PBEsol on HSE06 geometries gives an O vacancy (charge -2; 0.5 Å into the amorphous HfO2 from the interface; nearest its centre are Al at 1.7 Å, Hf at 1.8 Å and Hf at 2.3 Å) in a stack of amorphous HfO2 on amorphous Al2O3 (remark: atoms' shifts narrowly missed their lab check; one small model of the interface; includes a wider rearrangement of the stack) an initial-state Hf 4f binding energy shift due to the defect, for a single atom 2.6 Å from the defect centre of -0.67 eV, an initial-state O 1s binding energy shift due to the defect, for a single atom 2.6 Å from the defect centre of -0.03 eV, an initial-state O 1s binding energy shift due to the defect, for a single atom 2.7 Å from the defect centre of -0.07 eV, an initial-state O 1s binding energy shift due to the defect, for a single atom 2.8 Å from the defect centre of 0.38 eV, an initial-state Hf 4f binding energy shift due to the defect, for a single atom 2.9 Å from the defect centre of 0.00 eV and an initial-state O 1s binding energy shift due to the defect, for a single atom 3.0 Å from the defect centre of 0.00 eV.
DD-PBE0 on HSE06 geometries predicts that an osmium-for-hafnium substitution in monoclinic HfO₂ (charge +1, spin 3/2, about C1 symmetry, nucleus: Os with 6 O at 1.89 to 2.05 Å, part of the defect and with the most spin) (remark: transition-metal guests' couplings missed their lab check; much of the isotropic part may be the PAW potential's error; the PAW potential made test molecules' isotropic parts too large; the orbital term is left out, and may be large; the isotropic part lacks core polarization) has an isotropic hyperfine interaction constant for the osmium-189 nucleus of -323 MHz.
r2SCAN with a full core hole predicts that an O atom (neighbours Ga at 1.88 Å (which has 4 O), Ga at 1.93 Å (5 O), Zn at 1.94 Å (4 O)) in amorphous Ga-Zn-O with Ga:Zn = 2:1 (defect-free, quenched sample 6, 1 eV broadening, energy scale calibrated to ZnO's measured peak) (remark: not checked against measurements; a learned potential made the glass) has a maximum cross-section σ_max of the 1st of 3 O K-edge absorption peaks of 1.25 Mb, a cross section at the 2nd of 3 maxima in the O K-edge NEXAFS of 0.70 Mb and an O K-edge XAS peak height (absolute cross section, 3rd of 3 peaks) of 0.89 Mb.
PBE0-D4//rev-vdW-DF2 predicts that the sublimation of crystalline CdI₂ as intact molecules (layered structure, space group P3m1, 13 formula units per primitive cell) (remark: the same calculation in rev-vdW-DF2 missed its lab check on differences between like compounds) has an energy of sublimation in the static-lattice approximation of 161.5 kJ mol⁻¹, a sublimation enthalpy at 298 K, estimated as the static lattice energy magnitude minus 2RT of 156.5 kJ mol⁻¹ and a D4 dispersion contribution to the static sublimation energy of 88.2 kJ mol⁻¹.
r2SCAN+rVV10 predicts that the etch step F2(g) → 2 F (together on the site's own Si), with the surface's Ge-Si and Si-H parted, and Ge-H formed (the first reaction of F2 near the Si-Ge dimer bond of (*Ge)2(*GeH)SiH) on Si₀.₅Ge₀.₅(100) 2×1 with a single H bonded to each dimer atom (near the site: one Ge atom starts bonded to H at 1.54, Si at 2.40, Si at 2.41, Si at 2.44 Å, 1.22 nm² cell) (remark: one random arrangement of the alloy; other bonds change too) has a ΔE_ZPE for the reaction, from isolated reactants to product of 0.06 eV.
harmonic transition-state theory on r2SCAN+rVV10//rev-vdW-DF2 predicts that H loss from cyclo[CCCH₂CH₂CHCHCH₂CH₂]* to the surface, giving cyclo[CCCH₂CH₂CCHCH₂CH₂]* + H*, on Ir(100) (remark: the same calculation in rev-vdW-DF2 missed its lab check on barriers) has a log10 of the forward rate constant in s⁻¹ at 200 °C of 12.3, a log10 of the forward rate constant in s⁻¹ at 300 °C of 12.4, a log10 of the forward rate constant in s⁻¹ at 400 °C of 12.5 and a common logarithm of the rate constant of the back reaction in s⁻¹ per site, at 300 °C and unit coverages of 6.0.
r2SCAN+rVV10 gives monoclinic (P21/c) HfO2 with Be on 3.12% of the cation sites and compensating vacancies on 1.56% of the O sites (clamped to the polar phase's (001) plane at +2% biaxial strain, in its own lowest orientation, one quasi-random Hf31BeO63 cell) an average first-shell bond length of Be of 1.573 Å.
r²SCAN predicts that a Zn atom (bonded to 4 O; 3.92 Å from the defect) at an O vacancy with one H 4.0 Å away (charge -1; as H on metal; the missing O was bonded to 1 Ga and 2 Zn; the metals nearest to the vacant site are Zn at 1.4 Å, Zn at 1.7 Å, Ga at 2.1 Å, Ga at 3.1 Å and Zn at 3.2 Å) in amorphous Ga-Zn oxide (Ga:Zn = 1:2) (remark: not checked against measurements; a learned potential made the glass; metals trap two of the electrons, and in HSE06 such forms are almost never as stable as charge +1; without the cell's charged background, about 0.2 eV higher per unit of positive charge; with the core hole its sign may differ) has an initial-state Zn 1s core-level binding energy shift relative to the Zn average in the defect-free film of -0.26 eV and an initial-state chemical shift of the Zn 1s XPS binding energy from the same atom's defect-free value of -0.10 eV.
RPBE//rev-vdW-DF2 gives the splitting of surface-bound CH₃CH₂CH₂C into surface-bound CH₃CH₂CHC and one hydrogen adatom on the molybdenum/silicon-terminated (110) face of tetragonal MoSi₂ (remark: not checked against measurements) an energy change of the surface reaction, each species adsorbed on its own of 0.34 eV.
LAK on r2SCAN geometries predicts that an O atom (bonded to 3 In and 1 Zn; 3.89 Å from the defect) at interstitial H (charge -1; as H on metal; nearest metals In at 1.8 Å, In at 1.9 Å, Zn at 2.9 Å, In at 3.0 Å and In at 3.2 Å) in amorphous In-Zn-O with In:Zn = 2:1 (remark: such values missed their lab check; a learned potential made the glass; usually not the lowest form at this charge) has a ¹⁷O quadrupole coupling constant (C_Q) of 3.17 MHz.
LAK on r2SCAN geometries predicts that an In atom (bonded to 5 O; 3.46 Å from the defect) at interstitial H (charge -1; as H on metal; nearest metals Zn at 1.7 Å, Zn at 1.8 Å, Zn at 2.4 Å, Zn at 3.0 Å and Zn at 3.3 Å) in amorphous In-Zn-O with In:Zn = 1:3 (remark: such values missed their lab check, which had only other elements; a learned potential made the glass; it may ionize in a larger cell; usually not the lowest form at this charge) has a quadrupole coupling constant C_Q of ¹¹⁵In of 146 MHz.
HSE gives a calcium-for-tin substitution in rutile SnO₂ (in its lowest form at each charge) (remark: not checked against measurements) a V_rel (q = 0) of 12.9 Å³.
PBEsol on HSE06 geometries predicts that the zinc-gallium pair (Zn_{In}–Ga_{In}) in bixbyite In₂O₃ (space group No. 206) (charge 0, spin 1/2, on the In site with 6 O at a mean 2.18 Å and the In site with 6 O at a mean 2.19 Å, about C1 symmetry, nucleus: In with 6 O at 2.13 to 2.21 Å, 2.21 Å from the atom with the most spin) (remark: a lower, rearranged state exists; the isotropic part lacks core polarization) has an A_iso(¹¹⁵In) of -101 MHz and an anisotropic ¹¹⁵In hyperfine interaction constant b (A∥ = a + 2b) of -2.29 MHz.
r²SCAN predicts that N migration by the interstitial mechanism in MoP (space group P-6m2) (at the highest saddle for diffusion in three dimensions, N next to 1 P and 1 Mo, host P displaced off the lattice sites) has a Bader charge on N of -1.67 e and a N Bader volume of 10.1 Å³.
LAK on r2SCAN geometries gives an In atom (bonded to 6 O at 2.15 to 2.38 Å) in amorphous In-Zn-O with In:Zn = 1:2 (defect-free, quenched sample 4) (remark: such values missed their lab check, which had only other elements; a learned potential made the glass) a quadrupole coupling constant C_Q of ¹¹⁵In of -103 MHz.
RPBE on rescaled r2SCAN geometries predicts that a pair of N atoms occupying interstitial sites in RuAl (space group No. 221) (CsCl type structure, 108-site supercell, 4.24 Å apart, sharing 1 host neighbour, each N beside 2 Al and 4 Ru) (remark: not checked against measurements) has an E_bind (> 0 attractive, < 0 repulsive) of -0.047 eV.